First-principles data

With scalar-relativistic ωB97M-V, we obtain for an isolated pair of neutral Sc and Ni atoms (lowest electronic state found, relative to the separate atoms) (remark: not checked against measurements) a V(r = 1.8 Å) of -0.681 eV.